formula & symmetry & method & θD from the mean sound velocity [K] \\
\hline
La8Sb2Te4SeS & No. 12 & r2SCAN meta-GGA & 232.7 \\